Calculated properties

At the r²SCAN level, CaYMgAl (F4̄3m) shows a wavelength (dip in reflectance) of 740 nm and a reflectance (dip in reflectance) of 51 %.